Simulation summary

K2Pa2PuTe6 in C2/m by r2SCAN+rVV10 -> formation energy from the elements -1.23 eV per atom
MgHPO$_{3}$·6H$_{2}$O in R3, No. 146 by r2SCAN+rVV10 -> formation energy from the elements -1.38 eV per atom
Zn$_{3}$Fe$_{2}$Hf$_{3}$ in P$\bar{6}$2m, No. 189 by r2SCAN -> formation energy from the elements -0.12 eV per atom
Au$_{5}$Cu$_{5}$Ca$_{2}$ in Pmmm, No. 47 by r2SCAN -> formation energy from the elements -0.37 eV per atom
Ru$_{2}$SrBaO$_{8}$ in R$\bar{3}$, No. 148 by r2SCAN -> formation energy from the elements -1.73 eV per atom
BaAcMnO4 in I4mm by r2SCAN+U -> formation energy from the elements -2.97 eV per atom
Rh2TiS4 in C2/m by r2SCAN -> formation energy from the elements -0.91 eV per atom
Cd$_{2}$CaTl$_{3}$F$_{9}$ in P$\bar{3}$m1, No. 164 by r2SCAN -> formation energy from the elements -2.59 eV per atom
Mo$_{3}$Tm$_{2}$Si$_{4}$ in P2$_{1}$/c, No. 14 by r2SCAN -> formation energy from the elements -0.72 eV per atom
C$_{4}$H$_{7}$N$_{3}$O$_{2}$S in P2/c, No. 13 by r2SCAN+rVV10 -> formation energy from the elements -0.45 eV per atom
Ca$_{4}$BiO$_{13}$P$_{3}$ in P2$_{1}$/m, No. 11 by r2SCAN -> formation energy from the elements -2.90 eV per atom
FeCaNa$_{2}$Cl$_{6}$ in P1, No. 1 by r2SCAN+U -> formation energy from the elements -1.99 eV per atom
U$_{2}$AcCs$_{3}$S$_{9}$ in P$\bar{3}$m1, No. 164 by r2SCAN+rVV10 -> formation energy from the elements -1.64 eV per atom
RbICl$_{6}$ in C2/c, No. 15 by r2SCAN+rVV10 -> formation energy from the elements -0.86 eV per atom
OsAgNaBr$_{6}$ in P$\bar{3}$1c, No. 163 by r2SCAN+rVV10 -> formation energy from the elements -0.57 eV per atom
VLi$_{2}$RbSe$_{4}$ in I$\bar{4}$2m, No. 121 by r2SCAN+rVV10 -> formation energy from the elements -1.11 eV per atom